Computed values

Task: estimate the HSE06 on r²SCAN geometries result for an O atom (bonded to 3 In and 1 Zn; to 2 In and 1 Zn without the defect; 3.01 Å from the defect) at an O vacancy holding two H (charge 0; as two H on metals; the missing O was bonded to 1 In, 1 Ga and 1 Zn; nearest metals Zn at 2.6 Å, In at 2.6 Å, Ga at 2.7 Å, Zn at 2.9 Å and Zn at 3.2 Å) in reduced-density amorphous InGaZnO4 (ρ = 5.53 g cm⁻³) (remark: such values missed their lab check; a learned potential made the glass).
Answer: ¹⁷O NMR quadrupolar coupling parameter C_Q -3.53 MHz